formula, symmetry, theory, remark, ΔH_mix relative to Hf2TiSe6 (P-31m) and Zr2TiSe6 (P-31m) [meV/atom]
trigonal HfZrTiSe6, P312, vdW-DF-cx, doubtful: it includes the strain energy of another functional's geometry, -0.086